Computed values

Compound; System; Theory; Remark; Result
amorphous In-Ga-Zn oxide (In:Ga:Zn = 3:2:1); "O atom (of a hydroxyl; neighbours Ga at 1.97 Å (which has 5 O), In at 2.22 Å (6 O), In at 2.47 Å (6 O); H at 0.975 Å; 0.97 Å from the defect) at interstitial H (charge +1; as a hydroxyl; nearest metals Ga at 2.4 Å, In at 2.6 Å, Ga at 2.7 Å, Ga at 2.7 Å and In at 3.2 Å), 1 eV broadening, energy scale calibrated to ZnO's measured peak"; LAK with a full core hole on r²SCAN geometries; "such values missed their lab check; a learned potential made the glass"; "onset energy of the oxygen K-edge NEXAFS spectrum at the 0.25 Mb level 533.68 eV; center of gravity of the O K-edge absorption from 528 to 548 eV 539.47 eV; energy position of peak 1 of 2 in the O K-edge X-ray absorption near-edge structure 537.0 eV; O K-edge absorption peak energy (2nd of 2 peaks) 540.2 eV"
amorphous InGaZnO4 with a low mass density of 5.24 g cm⁻³; O atom (neighbours Ga at 1.83 Å (which has 4 O), Ga at 1.83 Å (4 O), In at 2.28 Å (6 O)), pristine structure from quench run 7, 1 eV line broadening, absolute energy scale set by the measured peak of ZnO; r²SCAN with half a core hole; "such values missed their lab check; a learned potential made the glass"; "onset energy of the oxygen K-edge NEXAFS spectrum at the 0.25 Mb level 532.21 eV; center of gravity of the O K-edge absorption from 528 to 548 eV 539.22 eV; energy position of peak 1 of 3 in the O K-edge X-ray absorption near-edge structure 534.5 eV; O K-edge absorption peak energy (2nd of 3 peaks) 539.6 eV; O K-edge photoabsorption peak location (no. 3 of 3) 542.9 eV"
amorphous ternary oxide containing gallium and zinc in a mole ratio of 5 to 1; O atom (neighbours Ga at 1.77 Å (which has 4 O), Zn at 1.86 Å (4 O), Ga at 1.88 Å (4 O)), pristine structure from quench run 2, 1 eV line broadening, absolute energy scale set by the measured peak of ZnO; r²SCAN with half a core hole; "such values missed their lab check; a learned potential made the glass"; "onset energy of the oxygen K-edge NEXAFS spectrum at the 0.25 Mb level 533.17 eV; center of gravity of the O K-edge absorption from 528 to 548 eV 539.51 eV; energy position of peak 1 of 2 in the O K-edge X-ray absorption near-edge structure 536.5 eV; O K-edge absorption peak energy (2nd of 2 peaks) 544.0 eV"
amorphous ternary oxide containing gallium and zinc in a mole ratio of 1 to 1; "O atom (neighbours Ga at 1.83 Å (which has 4 O), Zn at 1.92 Å (4 O), Zn at 2.00 Å (3 O); 3.23 Å from the defect) at an O vacancy (charge 0; the missing O was bonded to 4 Zn; nearest metals Zn at 1.8 Å, Zn at 1.8 Å, Zn at 1.9 Å, Zn at 3.0 Å and Ga at 3.3 Å), 1 eV broadening applied, energy calibrant: measured ZnO peak"; r²SCAN with half a core hole; "such values missed their lab check; a learned potential made the glass"; "onset energy of the oxygen K-edge NEXAFS spectrum at the 0.25 Mb level 531.53 eV; center of gravity of the O K-edge absorption from 528 to 548 eV 538.98 eV; energy position of peak 1 of 3 in the O K-edge X-ray absorption near-edge structure 535.3 eV; O K-edge absorption peak energy (2nd of 3 peaks) 537.6 eV; O K-edge photoabsorption peak location (no. 3 of 3) 545.1 eV"
amorphous ternary oxide containing gallium and zinc in a mole ratio of 1 to 2; O atom (neighbours Ga at 1.86 Å (which has 4 O), Zn at 1.95 Å (4 O), Zn at 1.97 Å (4 O), Zn at 2.20 Å (4 O)), pristine structure from quench run 2, 1 eV line broadening, absolute energy scale set by the measured peak of ZnO; r²SCAN with a full core hole; "such values missed their lab check; a learned potential made the glass"; "onset energy of the oxygen K-edge NEXAFS spectrum at the 0.25 Mb level 532.50 eV; center of gravity of the O K-edge absorption from 528 to 548 eV 538.97 eV; energy position of peak 1 of 3 in the O K-edge X-ray absorption near-edge structure 534.3 eV; O K-edge absorption peak energy (2nd of 3 peaks) 536.5 eV; O K-edge photoabsorption peak location (no. 3 of 3) 544.5 eV"
amorphous phase of In-Ga-Zn-O with 3:1:2 cation stoichiometry; O atom (neighbours In at 2.09 Å (which has 6 O), Zn at 2.15 Å (5 O), In at 2.21 Å (6 O), In at 2.29 Å (6 O)), pristine structure from quench run 7, 1 eV line broadening, absolute energy scale set by the measured peak of ZnO; r²SCAN with half a core hole; "such values missed their lab check; a learned potential made the glass"; "onset energy of the oxygen K-edge NEXAFS spectrum at the 0.25 Mb level 531.17 eV; center of gravity of the O K-edge absorption from 528 to 548 eV 538.34 eV; energy position of peak 1 of 3 in the O K-edge X-ray absorption near-edge structure 533.7 eV; O K-edge absorption peak energy (2nd of 3 peaks) 537.5 eV; O K-edge photoabsorption peak location (no. 3 of 3) 539.7 eV"
amorphous phase of In-Ga-Zn-O with 1:4:1 cation stoichiometry; "O atom (of a hydroxyl; neighbours Zn at 2.01 Å (which has 4 O), In at 2.27 Å (5 O), In at 2.62 Å (7 O); H at 0.970 Å; 0.97 Å from the defect) at interstitial H (charge +1; as a hydroxyl; nearest metals Zn at 2.4 Å, In at 2.7 Å, In at 2.8 Å, Zn at 2.9 Å and Ga at 3.2 Å), 1 eV broadening applied, energy calibrant: measured ZnO peak"; r²SCAN with half a core hole; "such values missed their lab check; a learned potential made the glass"; "onset energy of the oxygen K-edge NEXAFS spectrum at the 0.25 Mb level 533.57 eV; center of gravity of the O K-edge absorption from 528 to 548 eV 539.63 eV; energy position of peak 1 of 2 in the O K-edge X-ray absorption near-edge structure 536.3 eV; O K-edge absorption peak energy (2nd of 2 peaks) 538.7 eV"
amorphous ternary oxide containing indium and gallium in a mole ratio of 1 to 1; O atom (neighbours In at 2.07 Å (which has 6 O), In at 2.16 Å (6 O), In at 2.19 Å (5 O), In at 2.21 Å (5 O)), pristine structure from quench run 7, 1 eV line broadening, absolute energy scale set by the measured peak of ZnO; LAK with a full core hole on r²SCAN geometries; "such values missed their lab check; a learned potential made the glass"; "onset energy of the oxygen K-edge NEXAFS spectrum at the 0.25 Mb level 531.87 eV; center of gravity of the O K-edge absorption from 528 to 548 eV 538.16 eV; energy position of peak 1 of 2 in the O K-edge X-ray absorption near-edge structure 533.6 eV; O K-edge absorption peak energy (2nd of 2 peaks) 538.9 eV"
amorphous ternary oxide containing gallium and zinc in a mole ratio of 2 to 1; O atom (neighbours Ga at 1.81 Å (which has 4 O), Zn at 1.93 Å (4 O), Zn at 2.01 Å (4 O)), pristine structure from quench run 4, 1 eV line broadening, absolute energy scale set by the measured peak of ZnO; r²SCAN with half a core hole; "such values missed their lab check; a learned potential made the glass"; "onset energy of the oxygen K-edge NEXAFS spectrum at the 0.25 Mb level 532.19 eV; center of gravity of the O K-edge absorption from 528 to 548 eV 538.88 eV; energy position of peak 1 of 2 in the O K-edge X-ray absorption near-edge structure 535.4 eV; O K-edge absorption peak energy (2nd of 2 peaks) 537.5 eV"
non-crystalline In2O3; "O atom (of a hydroxyl; neighbours In at 2.10 Å (which has 6 O), In at 2.27 Å (6 O), In at 2.48 Å (7 O); H at 0.973 Å; 0.97 Å from the defect) at interstitial H (charge +1; as a hydroxyl; nearest metals In at 2.4 Å, In at 2.4 Å, In at 2.5 Å, In at 2.7 Å and In at 3.5 Å), 1 eV broadening applied, energy calibrant: measured ZnO peak"; r²SCAN with half a core hole; "such values missed their lab check; a learned potential made the glass; the structure isn't a minimum in HSE06"; "onset energy of the oxygen K-edge NEXAFS spectrum at the 0.25 Mb level 533.64 eV; center of gravity of the O K-edge absorption from 528 to 548 eV 539.63 eV; energy position of peak 1 of 2 in the O K-edge X-ray absorption near-edge structure 535.7 eV; O K-edge absorption peak energy (2nd of 2 peaks) 539.6 eV"
amorphous ternary oxide containing indium and gallium in a mole ratio of 3 to 1; mean spectrum of 8 random O atoms, pristine structure from quench run 6, 1 eV line broadening, absolute energy scale set by the measured peak of ZnO; r²SCAN with a full core hole; "such values missed their lab check; a learned potential made the glass"; "onset energy of the oxygen K-edge NEXAFS spectrum at the 0.25 Mb level 531.72 eV; center of gravity of the O K-edge absorption from 528 to 548 eV 538.48 eV; energy position of peak 1 of 2 in the O K-edge X-ray absorption near-edge structure 533.9 eV; O K-edge absorption peak energy (2nd of 2 peaks) 537.4 eV"
amorphous phase of In-Ga-Zn-O with 2:1:1 cation stoichiometry; O atom (neighbours In at 2.05 Å (which has 5 O), In at 2.12 Å (5 O), In at 2.13 Å (6 O)), pristine structure from quench run 6, 1 eV line broadening, absolute energy scale set by the measured peak of ZnO; LAK with a full core hole on r²SCAN geometries; "such values missed their lab check; a learned potential made the glass"; "onset energy of the oxygen K-edge NEXAFS spectrum at the 0.25 Mb level 531.27 eV; center of gravity of the O K-edge absorption from 528 to 548 eV 538.16 eV; energy position of peak 1 of 4 in the O K-edge X-ray absorption near-edge structure 532.6 eV; O K-edge absorption peak energy (2nd of 4 peaks) 537.1 eV; O K-edge photoabsorption peak location (no. 3 of 4) 540.3 eV; O K-edge XAS peak position (4th of 4 peaks) 544.6 eV"